CaNiH3 (Pm-3m, cubic) / r²SCAN / differential Raman cross-section per unit volume of the most intense peak above 50 cm⁻¹ 0.0 10⁻⁹ per cm and steradian / total Raman efficiency S_tot for shifts above 50 cm⁻¹ without LO lines 0.0 10⁻⁹ per cm and steradian / ω_max(Γ) without LO-TO splitting 1179 cm^-1